Computed values

Formula, Symmetry, Method, Magnetization M [μB/atom]
Nb2VS6, C2/m, r2SCAN+rVV10, 0.00